{"compound": "Au₂LaMgZn₂", "space_group": "P-3m1", "method": "AM05", "density of states within about 0.2 eV of the Fermi level [states/eV per atom]": 0.591}
{"compound": "Cd4Hg2S5Te", "space_group": "C222", "system": "neutral Te-on-S antisite (site 1 of 3), 24-atom cell, from the pure elements", "method": "PET-MAD-S 1.6 (machine-learned potential)", "formation energy [eV]": 0.5}
{"compound": "In5N2PAs2", "space_group": "Cm", "system": "neutral Cu interstitial, 30-atom cell, from the pure elements", "method": "r2SCAN", "formation energy [eV]": 0.6}
{"compound": "NiSi", "system": "(001) film, about 11 Å thick, with Hf for the outermost Ni", "method": "PBEsol", "mean distance to the nearest neighbour [Å]": 2.324, "height between the outermost atoms [Å]": 10.66, "distance from a replaced site to the nearest atom of the rest of the film [Å]": 2.684}
{"compound": "BCdCl₂CsO₃Zn", "space_group": "R3", "method": "HSE06", "remark": "doubtful: it includes the strain energy of another functional's geometry", "energy of mixing from CsZn2BO3Cl2 and CsCd2BO3Cl2 in the R32 structure [meV/atom]": -0.650}
{"compound": "AuCuGa₂O₄", "space_group": "P-6m2", "system": "Ag_Cu center, site fraction 1/4", "method": "PBEsol", "calculated gap between filled and empty levels [eV]": 0.130}
{"compound": "AgPt₂Se₃", "space_group": "P-3m1", "method": "SOGGA", "volume [Å³/atom]": 20}
{"compound": "O₁₆Sn₃TiZr₄", "space_group": "Pmm2", "method": "rigid-ion Morse (force field)", "elastic Debye temperature [K]": 641.5}